DFT results

r²SCAN+SOC gives TiHfNbC3 (space group Imm2) a density of states within about 0.2 eV of the Fermi level of 0.261 states/eV per atom.